DFT results

| Compound | Space group | Method | Result |
|---|---|---|---|
| BaYFe2O5 | No. 51 | UppASD on a fit to orders in HSE06 | AFM transition temperature T_N (as used in spin dynamics) 553 K; frequency at the top of the magnon spectrum at 300 K 15.2 THz; linewidth of the highest-frequency magnons at 300 K 1.4 THz |
| distorted infinite-layer CaFeO2 | - | UppASD on a fit to orders in HSE06 | AFM transition temperature T_N (as used in spin dynamics) 399 K; frequency at the top of the magnon spectrum at 300 K 9.7 THz; linewidth of the highest-frequency magnons at 300 K 1.9 THz |
| BaSrFe4O8 | No. 162 | UppASD on a fit to orders in HSE06 | AFM transition temperature T_N (as used in spin dynamics) 726 K; frequency at the top of the magnon spectrum at 300 K 28.8 THz; linewidth of the highest-frequency magnons at 300 K 2.0 THz |
| CuFe2GaTe4 | No. 121 | UppASD on a fit to orders in HSE06 | AFM transition temperature T_N (as used in spin dynamics) 326 K; linewidth of the highest-frequency magnons at 300 K 3.3 THz |
| TbFeO3 | Pnma | UppASD on a fit to orders in HSE06 | AFM transition temperature T_N (as used in spin dynamics) 691 K; frequency at the top of the magnon spectrum at 300 K 15.6 THz; linewidth of the highest-frequency magnons at 300 K 1.3 THz |
| beta-NaFeO2 | - | UppASD on a fit to orders in HSE06 | AFM transition temperature T_N (as used in spin dynamics) 953 K; frequency at the top of the magnon spectrum at 300 K 25.1 THz; linewidth of the highest-frequency magnons at 300 K 1.3 THz |